monoclinic hafnia (P21/c, No. 14), defect pair of a Lu substitutional on Hf and a F substitutional on O, charge +1, spin 1/2, on the O site with 3 Hf at a mean 2.08 Å, about C1 symmetry, nucleus: F with 2 Hf at 2.11 to 2.27 Å and 1 Lu at 2.22 Å, part of the defect, 2.8 Å from the atom with the most spin | PBEsol on HSE06 geometries | Voronoi spin population of the atom 0.001 electrons